Calculated properties

Cd5SSeTe3 (space group R3m), uniaxially strained by -0.8% along [0001] by r2SCAN meta-GGA -> lowest zone-center optical phonon frequency (negative if imaginary) 21.10 cm-1
CdPb3Te4 (space group Pmmm), under biaxial strain of +2% in the (001) plane by GFN1-xTB (tight binding) -> lowest zone-center optical phonon frequency (negative if imaginary) -41.40 cm-1
Pd2AuLa (space group R3m) by r2SCAN meta-GGA -> lowest zone-center optical phonon frequency (negative if imaginary) 32.96 cm-1
Cd3Hg2S4Se (space group R3m), under biaxial strain of +3% in the (0001) plane by r2SCAN meta-GGA -> lowest zone-center optical phonon frequency (negative if imaginary) 20.47 cm-1
AlAuSe2 (space group I-42d), in the unit cell of AgAlSe2 by r2SCAN meta-GGA -> lowest zone-center optical phonon frequency (negative if imaginary) -32.56 cm-1
MnRu2Bi (space group Fm-3m), on the lattice of MnRu2Sb by r2SCAN meta-GGA -> lowest zone-center optical phonon frequency (negative if imaginary) 190.7 cm-1
paramontroseite vanadium(IV) oxide (space group Pnma), under biaxial strain of -1.2% in the (010) plane by SevenNet-0 (machine-learned potential) (remark: doubtful: it relaxed to a cell whose proportions differ from the given one's by over 8%) -> lowest zone-center optical phonon frequency (negative if imaginary) 44.68 cm-1
Pb3HgSe3Te (space group R3m), at 8 gigapascals by optPBE-vdW -> lowest zone-center optical phonon frequency (negative if imaginary) 27.15 cm-1
Zn3CdS4 (space group Amm2), in the unit cell of MgZn3S4 by DFT (PBEsol) -> lowest zone-center optical phonon frequency (negative if imaginary) 46.16 cm-1, relative permittivity εr (electronic contribution, averaged over directions) 6.186, isotropically averaged refractive index n(λ → ∞) 2.487
In3Ru (space group P42/mnm), uniaxially strained by +2.4% along [110] by r2SCAN meta-GGA -> lowest zone-center optical phonon frequency (negative if imaginary) 50.00 cm-1
CsCoS2 (space group Immm), -1.2% uniaxial strain along [001] by DFT (PBEsol) -> lowest zone-center optical phonon frequency (negative if imaginary) 30.54 cm-1
AlMg2NO2 (space group Cmc21) by DFT (PBEsol) -> lowest zone-center optical phonon frequency (negative if imaginary) 175.8 cm-1, relative permittivity εr (electronic contribution, averaged over directions) 3.598, isotropically averaged refractive index n(λ → ∞) 1.897
SnAu2Sb (space group R-3m), under biaxial strain of +0.75% in the (11-20) plane by HSE06 hybrid DFT -> lowest zone-center optical phonon frequency (negative if imaginary) 73.92 cm-1
MoWN2 (space group P3m1) by HSE06 hybrid DFT -> lowest zone-center optical phonon frequency (negative if imaginary) 103.3 cm-1
GaCo3Sc2 (space group R-3m), at 2.5 gigapascals by CHGNet 0.3.0 (machine-learned potential) -> lowest zone-center optical phonon frequency (negative if imaginary) 20.47 cm-1
SnSi3 (space group R-3m) by DFT (PBEsol) -> lowest zone-center optical phonon frequency (negative if imaginary) 48.29 cm-1